At the PBE+D3(BJ) level, S3 Sr4 Te1 (Pm-3m, #221) (remark: doubtful: it includes the strain energy of another functional's geometry) shows a SrS–SrTe mixing energy (Fm-3m endmembers as reference) of 75.15 meV/atom.